At the HSE06@PBE level, the (112̄0) surface of CaFCl [P6₃/mmc] (7.9 Å thick film) shows an IP of 8.21 eV.
According to HSE06@PBE, the (110) surface of ordered Sr₀.₅Ca₀.₅Te [P4/mmm] (9.7 Å thick film) has an E_vac − E_CBM of 2.26 eV.
At the r2SCAN+rVV10 level, a neutral missing Se atom (next to 1 Mo and 2 Ti) in TiMo₃S₄Se₄ [Pmm2] (24-atom simulation cell) shows a mean outward displacement of first-shell atoms from the defect site of 0.197 Å and a largest atomic shift in the host crystal of 0.380 Å.
At the PBE level, ScBiO₂Se [Cmcm] shows a ρ_calc of 6.956 g/cm^3, a ⟨d_NN⟩ of 2.347 Å, a lattice constant a of 5.408 Å, a unit cell dimension b of 12.03 Å, a lattice constant c of 5.354 Å and an average distance d_avg from Bi to the 4 nearest atoms of 2.366 Å.
At the PBE level, a neutral Ti-on-W antisite defect in Ti₃WC₂ [Ima2] (24-atom simulation cell) shows a density of states within about 0.4 eV of the Fermi energy of 0.660 states/eV per atom.
According to RPBE, the (010) surface of In₂AlPAs₂ [Cm] (8.2 Å thick film) (remark: doubtful: it includes the strain energy of another functional's geometry) has a γ_surf of 0.45 J m⁻².
According to RPBE, the (100) surface of W2CoB2 [Immm] (4.7 Å film) (remark: doubtful: it includes the strain energy of another functional's geometry) has a γ_surf of 4.05 J m⁻².
At the GFN1-xTB (tight binding) level, CoNi₂RuSi₈ [P4/mmm] shows a compression modulus of 119 GPa.
According to PBE, the (100) surface of ordered Zr₀.₅Ti₀.₅Si [Pmn2₁] (5.6 Å thick film) has a γ_surf of 1.82 J m⁻².
At the PBEsol level, the (010) surface of TiSiN₂O [Cc] (8.7 Å thick film) shows a ⟨d_NN⟩ of 1.694 Å, an extent of the slab's atomic coordinates along the surface normal of 8.340 Å and a minimum atomic pair distance r_min of 1.614 Å.
At the PBE level, a (001)-cut slab of Ni₂Cu₃ (~13 Å thick ({110} of the parent cubic lattice), outermost Ni replaced by Co) (remark: doubtful) shows a density of states within about 0.2 eV of the Fermi energy of 1.240 states/eV per atom and a spin polarisation near the Fermi level of -58.47 %.
At the vdW-DF-C09 level, NbWTe₄ [Cm] shows a density of states within about 0.2 eV of the Fermi energy of 0.555 states/eV per atom.